MoCo2Al3 (P4/mmm); PET-OMAD-S (machine-learned potential); minimum optical phonon frequency ω_min at the Γ point (imaginary modes negative): 137.5 cm^-1